{"formula": "Ru₄GeSi₃", "sg": "R3, no. 146", "case": "uniaxial strain ε = +1.5% along [0001]", "xc": "MACE-MPA-0 (machine-learned potential)", "energy relative to the unstrained structure [meV/atom]": 2.788, "uniaxial tensile stress (negative in compression) [GPa]": 4.396}